DFT results

Q: What does r²SCAN give for an N dangling bond (backed by three Ga) with added H near the interface of Si3N4 on the polar faces of GaN (1.1 Å into the GaN from interface 2, the N face, (000-1), of GaN against Si3N4) (remark: one site in one model; a lower structure may be missing; not checked against measurements)?
A: The Eb (>0 bound) vs. interstitial H at 4.9 Å in GaN, EF = E_VBM(GaN) is 1.69 eV, the energy gained by moving H from an interstitial site 4.9 Å into GaN to the bound site, EF at the gap centre of GaN is 2.59 eV and the E_bind(H) w.r.t. H_i 4.9 Å into GaN, positive if bound, EF at CBM(GaN) is 2.59 eV.